Crystal; Space group; Case; Theory; Mean density of states in a window of roughly ±0.4 eV centred on E_F [states/eV per atom]
IrSn2; Fm-3m; Nb substituting for Sn, 1 in 16; AM05; 0.412